First-principles data

dissociative electron capture by gaseous SiCl2I to give SiClI + Cl⁻ / ωB97M-V//ωB97X-D3(BJ) (remark: not checked against measurements) / thermochemical reaction threshold ΔE(0 K) -0.78 eV
electron-impact cracking of TaO(NH2)3 gas to TaO(NH2)2⁺ + NH2 + 2e⁻ / CCSD(T)//ωB97X-D3(BJ) (remark: not checked against measurements) / thermochemical reaction threshold ΔE(0 K) 11.51 eV
the gas-phase dissociative ionization e⁻ + RuHF → RuH⁺ + F + 2 e⁻ / B2GP-PLYP-D3(BJ)//ωB97X-D3(BJ) (remark: not checked against measurements; a ground state's spin is unsure) / thermochemical reaction threshold ΔE(0 K) 12.56 eV
gas-phase dissociative electron attachment e⁻ + InCl3(OMe2) → InCl2(OMe2) + Cl⁻ / r2SCAN-D4//ωB97X-D3(BJ) (remark: not checked against measurements) / thermochemical reaction threshold ΔE(0 K) 0.32 eV
electron-induced dipolar dissociation of gaseous SOF2 into F⁻ and SOF⁺ / r2SCAN-D4//ωB97X-D3(BJ) (remark: not checked against measurements) / thermochemical reaction threshold ΔE(0 K) 10.62 eV
gas-phase electron-impact dissociative ionization MoO2HCl + e⁻ → H⁺ + MoO2Cl + 2e⁻ / CCSD(T)//ωB97X-D3(BJ) (remark: not checked against measurements; some of this molecule's thresholds have a large triples correction) / thermochemical reaction threshold ΔE(0 K) 16.58 eV
dissociative attachment of an electron to an isolated CoCl2(py) molecule to give CoCl(py) and an atomic chlorine anion, py: pyridine / ωB97M-V//ωB97X-D3(BJ) (remark: not checked against measurements) / thermochemical reaction threshold ΔE(0 K) 0.19 eV
gas-phase dissociative electron attachment e⁻ + i-C3F7CN → CF3CFCN + CF3⁻, parent molecule: heptafluoroisobutyronitrile / PBE0-D3(BJ)//ωB97X-D3(BJ) (remark: not checked against measurements) / thermochemical reaction threshold ΔE(0 K) 1.62 eV
gas-phase DEA channel AlF(NH2)2 + e⁻ → AlF(NH2) + NH2⁻ / PBE0-D3(BJ)//ωB97X-D3(BJ) (remark: not checked against measurements) / thermochemical reaction threshold ΔE(0 K) 3.85 eV
fragmentation of an isolated GeH2(GeH3) molecule into GeH2⁻ and GeH3 upon electron attachment / ωB97M-V//ωB97X-D3(BJ) (remark: not checked against measurements) / thermochemical reaction threshold ΔE(0 K) 0.79 eV
the gas-phase dissociative ionization e⁻ + HfCl3(OiPr) → HfCl3⁺ + OiPr + 2 e⁻ / PBE0-D3(BJ)//ωB97X-D3(BJ) (remark: not checked against measurements) / thermochemical reaction threshold ΔE(0 K) 13.05 eV
the gas-phase ion-pair formation e⁻ + AlMe(Me-amd) → Al(Me-amd)⁺ + CH3⁻ + e⁻, Me-amd: N,N'-dimethylacetamidinato / PBE0-D3(BJ)//ωB97X-D3(BJ) (remark: not checked against measurements) / thermochemical reaction threshold ΔE(0 K) 8.65 eV
dissociative electron capture by gaseous SbOF to give SbO + F⁻ / r2SCAN-D4//ωB97X-D3(BJ) (remark: not checked against measurements) / thermochemical reaction threshold ΔE(0 K) 1.41 eV
gas-phase dissociative ionization e⁻ + Mo(O)MeCl → MoOCl + CH3⁺ + 2 e⁻ / B2GP-PLYP-D3(BJ)//ωB97X-D3(BJ) (remark: not checked against measurements) / thermochemical reaction threshold ΔE(0 K) 12.57 eV
gas-phase dissociative electron attachment e⁻ + MoCpMe → MoMe + Cp⁻ / CCSD(T)//ωB97X-D3(BJ) (remark: not checked against measurements; some of this molecule's thresholds have a large triples correction) / thermochemical reaction threshold ΔE(0 K) 1.66 eV
electron-induced dipolar dissociation of gaseous RhF2 into F⁻ and RhF⁺ / CCSD(T)//ωB97X-D3(BJ) (remark: not checked against measurements) / thermochemical reaction threshold ΔE(0 K) 10.25 eV
the gas-phase ion-pair formation e⁻ + Ir(PMe3) → Ir⁻ + PMe3⁺ + e⁻ / ωB97M-V//ωB97X-D3(BJ) (remark: not checked against measurements) / thermochemical reaction threshold ΔE(0 K) 8.94 eV
gas-phase dissociative electron attachment e⁻ + BCl(NMe3) → BCl⁻ + NMe3 / CCSD(T)//ωB97X-D3(BJ) (remark: not checked against measurements) / thermochemical reaction threshold ΔE(0 K) 0.67 eV
gas-phase electron-impact dissociative ionization MoF5(SH) + e⁻ → F⁺ + MoF4(SH) + 2e⁻ / ωB97M-V//ωB97X-D3(BJ) (remark: not checked against measurements) / thermochemical reaction threshold ΔE(0 K) 20.27 eV
gas-phase electron-impact dissociative ionization WF3 + e⁻ → F⁺ + WF2 + 2e⁻ / CCSD(T)//ωB97X-D3(BJ) (remark: not checked against measurements; a ground state's spin is unsure) / thermochemical reaction threshold ΔE(0 K) 22.53 eV
the gas-phase ion-pair formation e⁻ + TaMeCl2 → TaCl2⁺ + CH3⁻ + e⁻ / PBE0-D3(BJ)//ωB97X-D3(BJ) (remark: not checked against measurements; a ground state's spin is unsure) / thermochemical reaction threshold ΔE(0 K) 10.83 eV
gas-phase ion-pair formation e⁻ + SiEt → Si⁻ + C2H5⁺ + e⁻ / CCSD(T)//ωB97X-D3(BJ) (remark: not checked against measurements) / thermochemical reaction threshold ΔE(0 K) 9.46 eV
gas-phase dissociative ionization e⁻ + Sn(OH)(OiPr) → Sn(OiPr) + OH⁺ + 2 e⁻ / CCSD(T)//ωB97X-D3(BJ) (remark: not checked against measurements) / thermochemical reaction threshold ΔE(0 K) 17.07 eV
gas-phase dissociative ionization e⁻ + Te(tBu)2 → Te(tBu) + tBu⁺ + 2 e⁻ / r2SCAN-D4//ωB97X-D3(BJ) (remark: not checked against measurements) / thermochemical reaction threshold ΔE(0 K) 8.43 eV